Calculated properties

| crystal | symmetry | theory | reflectivity (450 nm) [%] | reflectivity (550 nm) [%] | reflectivity (633 nm) [%] | reflectivity (650 nm) [%] |
|---|---|---|---|---|---|---|
| La2IrSi3 | P6/mmm | r2SCAN | 44 | 51 | 49 | 49 |
| Hf3Mn2Cu | P4/mmm, No. 123 | r2SCAN | 40 | 44 | 45 | 47 |
| Mg2Ge | P-62m | r2SCAN | 63 | 58 | 54 | 54 |
| YRh6Sb4 | P-6m2, No. 187 | r2SCAN | 44 | 53 | 51 | 50 |
| Ba2Pt3CuSi4 | P-4m2, No. 115 | r2SCAN | 44 | 55 | 62 | 62 |
| Ti3Ag | P4/nmm, No. 129 | r2SCAN | 54 | 57 | 62 | 62 |
| La3Pt2Ge3 | Cmcm, No. 63 | r2SCAN | 40 | 43 | 46 | 46 |
| Fr2In3 | I4/mmm, No. 139 | r2SCAN | 52 | 57 | 55 | 54 |
| Sr4PdPt3 | Pmm2, No. 25 | r2SCAN | 45 | 41 | 41 | 42 |
| AuIn2Ga | R3m | r2SCAN | 74 | 77 | 80 | 80 |
| In4SbSe3 | I4/mmm, No. 139 | r2SCAN+rVV10 | 44 | 36 | 37 | 36 |
| Rh5Ge2Si | Pbam, No. 55 | r2SCAN | 52 | 57 | 58 | 58 |
| Sr2AuGa4Al3 | P-4m2, No. 115 | r2SCAN | 59 | 57 | 52 | 53 |
| BaCu2GaGe | P4/nmm, No. 129 | r2SCAN | 33 | 55 | 63 | 64 |
| Mo6Cr7 | R-3m, No. 166 | r2SCAN | 62 | 60 | 62 | 63 |
| SrAu12Al6 | R-3m | r2SCAN | 73 | 79 | 80 | 80 |
| Ca5CuAg2 | Pbam, No. 55 | r2SCAN | 65 | 76 | 76 | 75 |
| Ca3Pd8Ga | R3m | r2SCAN | 54 | 56 | 59 | 60 |
| LaPd5Sn2 | Immm, No. 71 | r2SCAN | 49 | 57 | 59 | 59 |
| RbSn4S8 | C2/m | r2SCAN+rVV10 | 21 | 17 | 15 | 14 |
| LaZn4Si3 | P4/mmm, No. 123 | r2SCAN | 57 | 56 | 59 | 60 |
| La2ScPd3Ga4 | P-4m2, No. 115 | r2SCAN | 49 | 54 | 64 | 66 |
| Pd3GaSb | P2_1/m, No. 11 | r2SCAN | 51 | 56 | 60 | 61 |
| Sr2Pd3Zn6 | P-62m, No. 189 | r2SCAN | 66 | 68 | 70 | 70 |